Calculated properties

r2SCAN molecular dynamics gives one impact of a neutral 25 eV Ne atom on bare Mo(110) (incident along the normal, aimed at a point 0.1 Å from the highest Mo atom, on a line that passes 0.10 Å from Mo at the top and 1.47 Å from Mo 2.1 Å below the top, slab at 0 K, depths below the host's highest atom, negative above it) (remark: one trajectory, not a mean) a projectile depth at 0.8 fs of -3.72 angstrom, a projectile depth at 5 fs of -3.07 angstrom, a projectile depth at 9.3 fs of -2.42 angstrom, a projectile depth at 13.5 fs of -1.77 angstrom, a projectile depth at 18.4 fs of -1.25 angstrom and a projectile depth at 22.1 fs of -1.38 angstrom. r2SCAN molecular dynamics predicts that one impact of a neutral 50 eV Ar atom on Si0.5Ge0.5(100)-(2×1), with one Cl on each dimer atom (incident along the normal, on a line that passes 1.58 Å from Cl 1.9 Å above the top and 1.82 Å from Si 2.5 Å below the top, slab at 0 K, at the moment of the greatest force on the projectile) (remark: the slab is thin for this impact; one trajectory, not a mean) has a projectile depth below the topmost host atom (negative if above) of 2.83 angstrom. r2SCAN molecular dynamics gives one impact of a neutral 50 eV Ar atom on H-Si(100)(2×1) with one Si-H bond on each dimer atom (75° off-normal incidence, trajectory 1.98 Å from H sitting 1.4 Å above the top and 1.01 Å from H sitting 1.4 Å above the top, 0 K substrate, depths referenced to the uppermost host atom, positive downward, negative above it) (remark: one trajectory, not a mean) a projectile depth at 26 fs of -2.90 angstrom, a projectile depth at 30.2 fs of -2.75 angstrom, a projectile depth at 36.2 fs of -2.56 angstrom, a projectile depth at 74.1 fs of -1.98 angstrom, a projectile depth at 125.2 fs of -1.79 angstrom and a projectile depth at 176 fs of -2.45 angstrom.